Calculated properties

Compound  System  Functional  Remark  Result
gas-phase oxidative addition Rh(EtCp)(CO) + HBr → RhH(EtCp)Br(CO)  -  ωB97M-V//ωB97X-D3(BJ)  this method missed its lab check on transition metals' reaction enthalpies  reaction enthalpy at 298 K -192.2 kJ/mol; Gibbs energy of reaction at 100 °C and 1 bar -132.1 kJ/mol; Gibbs energy of reaction at 200 °C and 1 bar -115.5 kJ/mol; Gibbs energy of reaction at 300 °C and 1 bar -98.9 kJ/mol; Gibbs energy of reaction at 400 °C and 1 bar -82.3 kJ/mol
bimolecular gas-phase exchange RhCl(PF3)2 + Al(C2H5)3 → Rh(C2H5)(PF3)2 + Al(C2H5)2Cl  -  PW6B95-D3(BJ)//ωB97X-D3(BJ)  not checked against measurements  reaction enthalpy at 298 K -111.0 kJ/mol
the gas-phase ligand exchange WOF4 + Al(C2H5)3 → WO(C2H5)F3 + Al(C2H5)2F  -  ωB97M-V//ωB97X-D3(BJ)  not checked against measurements  reaction enthalpy at 298 K -77.5 kJ/mol; Gibbs energy of reaction at 100 °C and 1 bar -84.1 kJ/mol; Gibbs energy of reaction at 200 °C and 1 bar -86.1 kJ/mol; Gibbs energy of reaction at 300 °C and 1 bar -88.1 kJ/mol; Gibbs energy of reaction at 400 °C and 1 bar -90.1 kJ/mol
ZrCl4 + GeH2 → Zr(GeH2Cl)Cl3 (insertion, gas phase)  -  CCSD(T)//ωB97X-D3(BJ)  the same calculation in ωB97M-V missed its lab check on transition metals' reaction enthalpies; the bond is only partly broken in the product  reaction enthalpy at 298 K -94.1 kJ/mol
gas-phase addition of HF to WOCl4 to form W(OH)Cl4F  -  ωB97M-V//ωB97X-D3(BJ)  not checked against measurements  reaction enthalpy at 298 K 0.6 kJ/mol; Gibbs energy of reaction at 100 °C and 1 bar 47.6 kJ/mol; Gibbs energy of reaction at 200 °C and 1 bar 60.3 kJ/mol; Gibbs energy of reaction at 300 °C and 1 bar 73.0 kJ/mol; Gibbs energy of reaction at 400 °C and 1 bar 85.5 kJ/mol
the gas-phase ligand exchange ZrH3Cl + AlH3 → ZrH4 + AlH2Cl  -  ωB97M-V//ωB97X-D3(BJ)  not checked against measurements  reaction enthalpy at 298 K 58.6 kJ/mol; Gibbs energy of reaction at 100 °C and 1 bar 59.2 kJ/mol; Gibbs energy of reaction at 200 °C and 1 bar 59.4 kJ/mol; Gibbs energy of reaction at 300 °C and 1 bar 59.6 kJ/mol; Gibbs energy of reaction at 400 °C and 1 bar 59.7 kJ/mol
protolytic ligand substitution of RuCl4(g) with (CH3)3CNH2(g) that produces Ru((CH3)3CNH)Cl3(g) and releases HCl(g)  -  PBE0-D3(BJ)//ωB97X-D3(BJ)  the same calculation in ωB97M-V missed its lab check on transition metals' reaction enthalpies; a ground state's spin is unsure  reaction enthalpy at 298 K -45.2 kJ/mol
bimolecular gas-phase exchange WO2Cl2 + In(CH3)3 → WO2(CH3)Cl + In(CH3)2Cl  -  PBE0-D3(BJ)//ωB97X-D3(BJ)  not checked against measurements  reaction enthalpy at 298 K -45.7 kJ/mol
protolytic elimination of HCl from WCl6 + H2O2 to form W(OOH)Cl5 in the gas phase  -  PBE0-D3(BJ)//ωB97X-D3(BJ)  the same calculation in ωB97M-V missed its lab check on transition metals' reaction enthalpies  reaction enthalpy at 298 K -25.4 kJ/mol
gas-phase oxidative addition Ru(CH3)Cp(CO) + HBr → RuH(CH3)CpBr(CO)  -  r2SCAN-D4//ωB97X-D3(BJ)  the same calculation in ωB97M-V missed its lab check on transition metals' reaction enthalpies; a species has a lower, rearranged form  reaction enthalpy at 298 K -133.0 kJ/mol
bimolecular gas-phase exchange NbH3Cl2 + AlH3 → NbH4Cl + AlH2Cl  -  ωB97M-V//ωB97X-D3(BJ)  not checked against measurements  reaction enthalpy at 298 K 44.1 kJ/mol; Gibbs energy of reaction at 100 °C and 1 bar 35.7 kJ/mol; Gibbs energy of reaction at 200 °C and 1 bar 33.2 kJ/mol; Gibbs energy of reaction at 300 °C and 1 bar 30.6 kJ/mol; Gibbs energy of reaction at 400 °C and 1 bar 28.0 kJ/mol
protolytic elimination of HCl from WCl5 + H2O2 to form W(OOH)Cl4 in the gas phase  -  r2SCAN-D4//ωB97X-D3(BJ)  the same calculation in ωB97M-V missed its lab check on transition metals' reaction enthalpies; strong spin-orbit coupling is left out  reaction enthalpy at 298 K -32.2 kJ/mol
gas-phase ligand exchange Cu(P(CH3)3)Cp + Al(CH3)3 → Cu(P(CH3)3)(CH3) + Al(CH3)2Cp  -  PBE0-D3(BJ)//ωB97X-D3(BJ)  not checked against measurements  reaction enthalpy at 298 K 57.7 kJ/mol
bimolecular gas-phase exchange In(CH3)3 + TiCl4 → In(CH3)2Cl + Ti(CH3)Cl3  -  r2SCAN-D4//ωB97X-D3(BJ)  not checked against measurements  reaction enthalpy at 298 K -3.7 kJ/mol
the gas-phase ligand exchange WH2Cp2 + Al(C2H5)3 → WH(C2H5)Cp2 + AlH(C2H5)2  -  PW6B95-D3(BJ)//ωB97X-D3(BJ)  not checked against measurements  reaction enthalpy at 298 K 59.6 kJ/mol
vapor-phase conversion of MoCl4 into MoH(SiCl3)Cl4 via SiHCl3 oxidative addition  -  ωB97M-V//ωB97X-D3(BJ)  this method missed its lab check on transition metals' reaction enthalpies  reaction enthalpy at 298 K 149.6 kJ/mol; Gibbs energy of reaction at 100 °C and 1 bar 217.0 kJ/mol; Gibbs energy of reaction at 200 °C and 1 bar 235.3 kJ/mol; Gibbs energy of reaction at 300 °C and 1 bar 253.4 kJ/mol; Gibbs energy of reaction at 400 °C and 1 bar 271.3 kJ/mol
gas-phase abstraction Ru(EtCp)(dmpd) + F → Ru(cyclo[C(CH2CH2)CHCHCHCH])(dmpd) + HF  dmpd: 2,4-dimethylpentadienyl  ωB97M-V//ωB97X-D3(BJ)  this method missed its lab check on transition metals' reaction enthalpies  reaction enthalpy at 298 K -90.4 kJ/mol; Gibbs energy of reaction at 100 °C and 1 bar -94.7 kJ/mol; Gibbs energy of reaction at 200 °C and 1 bar -96.1 kJ/mol; Gibbs energy of reaction at 300 °C and 1 bar -97.6 kJ/mol; Gibbs energy of reaction at 400 °C and 1 bar -99.1 kJ/mol
protolytic elimination of CH4 from SiHF(CH3)2 + HF to form SiHF2CH3 in the gas phase  -  CCSD(T)//ωB97X-D3(BJ)  -  reaction enthalpy at 298 K -152.8 kJ/mol
gas-phase protolysis Pt(CH3)3Cp + HI → Pt(CH3)2CpI + CH4  -  PBE0-D3(BJ)//ωB97X-D3(BJ)  the same calculation in ωB97M-V missed its lab check on transition metals' reaction enthalpies  reaction enthalpy at 298 K -119.2 kJ/mol
gas-phase protolysis MoHCp2F + HF → MoCp2F2 + H2  -  r2SCAN-D4//ωB97X-D3(BJ)  the same calculation in ωB97M-V missed its lab check on transition metals' reaction enthalpies  reaction enthalpy at 298 K -31.7 kJ/mol
gas-phase reaction HfCp2Cl2 + cyclo[OSiH2OSiH2] → Hf(OSiH2OSiH2(cyclo[CHCHCHCHCH]))CpCl2  second reactant: a molecular model of a siloxane ring of two Si; surface modeled: silica  PW6B95-D3(BJ)//ωB97X-D3(BJ)  not checked against measurements  reaction enthalpy at 298 K -57.6 kJ/mol
bimolecular gas-phase exchange WHCl5 + SiH4 → WH2Cl4 + SiH3Cl  -  r2SCAN-D4//ωB97X-D3(BJ)  not checked against measurements  reaction enthalpy at 298 K -43.4 kJ/mol
the gas-phase ligand exchange Ru(EtCp)(dmpd) + AlCl3 → Ru(dmpd)Cl + Al(EtCp)Cl2  dmpd: 2,4-dimethylpentadienyl  PBE0-D3(BJ)//ωB97X-D3(BJ)  not checked against measurements  reaction enthalpy at 298 K 184.8 kJ/mol
protolytic elimination of CH4 from SiH3CH3 + H2 to form SiH4 in the gas phase  -  r2SCAN-D4//ωB97X-D3(BJ)  -  reaction enthalpy at 298 K -14.8 kJ/mol
gas-phase oxidative addition Ru(cod)(CO)2 + CH3OH → RuH(CH3O)(cod)(CO)2  cod: 1,5-cyclooctadiene  r2SCAN-D4//ωB97X-D3(BJ)  the same calculation in ωB97M-V missed its lab check on transition metals' reaction enthalpies  reaction enthalpy at 298 K -36.3 kJ/mol
protolytic elimination of HF from Al(OH)2F + H2O to form Al(OH)3 in the gas phase  -  PW6B95-D3(BJ)//ωB97X-D3(BJ)  -  reaction enthalpy at 298 K 45.6 kJ/mol
the gas-phase ligand exchange NbH3F2 + BH3 → NbH4F + BH2F  -  PW6B95-D3(BJ)//ωB97X-D3(BJ)  not checked against measurements  reaction enthalpy at 298 K 76.8 kJ/mol
protolytic elimination of HCl from MoOCl4 + CH3CH2OH to form MoO(CH3CH2O)Cl3 in the gas phase  -  PBE0-D3(BJ)//ωB97X-D3(BJ)  the same calculation in ωB97M-V missed its lab check on transition metals' reaction enthalpies  reaction enthalpy at 298 K -35.9 kJ/mol
protolytic elimination of CH3OH from Hf(CH3O)(OH)3 + H2O to form Hf(OH)4 in the gas phase  -  PW6B95-D3(BJ)//ωB97X-D3(BJ)  the same calculation in ωB97M-V missed its lab check on transition metals' reaction enthalpies  reaction enthalpy at 298 K 9.7 kJ/mol
protolytic elimination of HBr from ScBr3 + CH3CH2OH to form Sc(CH3CH2O)Br2 in the gas phase  -  ωB97M-V//ωB97X-D3(BJ)  this method missed its lab check on transition metals' reaction enthalpies  reaction enthalpy at 298 K 3.9 kJ/mol; Gibbs energy of reaction at 100 °C and 1 bar 6.5 kJ/mol; Gibbs energy of reaction at 200 °C and 1 bar 7.6 kJ/mol; Gibbs energy of reaction at 300 °C and 1 bar 8.7 kJ/mol; Gibbs energy of reaction at 400 °C and 1 bar 9.7 kJ/mol
the gas-phase protolysis Al(C2H5)(NH2)2 + NH3 → Al(NH2)3 + C2H6  -  ωB97M-V//ωB97X-D3(BJ)  -  reaction enthalpy at 298 K -91.3 kJ/mol; Gibbs energy of reaction at 100 °C and 1 bar -89.4 kJ/mol; Gibbs energy of reaction at 200 °C and 1 bar -89.1 kJ/mol; Gibbs energy of reaction at 300 °C and 1 bar -88.8 kJ/mol; Gibbs energy of reaction at 400 °C and 1 bar -88.5 kJ/mol
bimolecular gas-phase exchange Al(C2H5)F2 + Zn(C2H5)2 → Al(C2H5)2F + Zn(C2H5)F  -  PBE0-D3(BJ)//ωB97X-D3(BJ)  not checked against measurements  reaction enthalpy at 298 K 72.8 kJ/mol